Sb-doped 3C-SiC (F-43m) with 3.12% of the C sites substituted (1.5×10²¹ cm⁻³), without spin-orbit coupling, periodic arrangement of neutral dopant atoms, undoped bulk r2SCAN cell dimensions by LAK on r2SCAN geometries (remark: not checked against measurements) -> mean energy of the Sb p level in the valence band (above the valence band edge) -0.34 eV, bottom of the Sb p level in the valence band (above the valence band edge) -0.77 eV, top of the Sb p level in the valence band (above the valence band edge) -0.03 eV, filling of the Sb p level in the valence band 100 %, share on Sb of the Sb p level in the valence band 30 %
hexagonal SiC (4H, P6₃mc) with 1.3×10²¹ Sb atoms/cm³ occupying 2.78% of the C positions, periodically repeated neutral dopants, h site coordinated by 4 Si, r2SCAN lattice constants of the pristine host, site symmetry 3m, no SOC by HSE06 on r2SCAN geometries (remark: not checked against measurements; another form is close in energy, and other methods may prefer it; the valence band edge is ill-defined) -> mean energy of the Sb p level in the valence band (above the valence band edge) -0.14 eV, bottom of the Sb p level in the valence band (above the valence band edge) -0.24 eV, top of the Sb p level in the valence band (above the valence band edge) -0.11 eV, filling of the Sb p level in the valence band 100 %, share on Sb of the Sb p level in the valence band 28 %